First-principles data

chemisorbed O on 1 ML Pt/Ru(0001) after dosing 100 L of O2 at 300 K was studied in kinetic Monte Carlo on the mean of r²SCAN and BEEF-vdW, where its oxygen coverage equals 0.00 ML.